DFT results

[r²SCAN+rVV10] BiAgSe3 (Cmcm) (remark: may be too low, without LO-TO splitting): phonon cut-off frequency ν_max = 241 cm^-1
[r2SCAN meta-GGA] IrAg2BaF8 (P2/m) (remark: has imaginary modes; may be too low, without LO-TO splitting): phonon cut-off frequency ν_max = 619 cm^-1
[r2SCAN meta-GGA] Sc4Y3LaO12 (Pm): phonon cut-off frequency ν_max = 695 cm^-1, maximum ω_LO(Γ) = 695 cm^-1, mean vibrational frequency = 332 cm^-1, Debye temperature Θ_D based on the mean phonon frequency ⟨ω⟩ = 636 K, max. phononic bandgap width = 34 cm^-1, zero-point vibrational energy (ZPVE) = 61.7 meV/atom
[r²SCAN+rVV10] ordered CdTe0.8Se0.2 (P3m1): phonon cut-off frequency ν_max = 192 cm^-1, mean vibrational frequency = 104 cm^-1, Debye temperature Θ_D based on the mean phonon frequency ⟨ω⟩ = 200 K, max. phononic bandgap width = 0 cm^-1, zero-point vibrational energy (ZPVE) = 19.4 meV/atom, c_v at 298 K = 0.211 J g⁻¹ K⁻¹